Task: estimate the DFT-LDA result for CsLiZnSe2 [I-4m2].
Answer: calculated smallest direct gap 2.091 eV

Q: What does r2SCAN+D3(BJ) give for Al4S2SeTe [R3m, No. 160] (at 1 GPa)?
A: The change in volume is -3.184 %.

Task: estimate the DFT (PBEsol) result for SeZn [R3m, No. 160] (on the lattice of ZnS).
Answer: static permittivity 8.6
As measured, unstrained SeZn (zincblende, F-43m) has a static permittivity of 9.2.

Q: What does DFT (PBEsol) give for Mo6SiZn [Pm-3, No. 200]?
A: The resistivity at 300 K is 21.8 μΩ cm.